We ran transition-state theory on rev-vdW-DF2 on r2SCAN+rVV10 geometries on a single H<sub>2</sub>S molecule on a suspended graphene membrane with one hydrogen-passivated pore (ten atoms of two fused rings removed, 8 edge sites, one H per site) (remark: not checked against measurements; a lower path may be missing; rough, by a factor of ten or more; no tunnelling) and found that its log10 of the rate of crossing the barrier through the sheet in s⁻¹ (per opening, from the gas at 1 bar, 25 °C) is -0.6 and its log10 of the rate of crossing the barrier through the sheet in s⁻¹ (per opening, from the gas at 1 bar, 400 °C) is 2.8.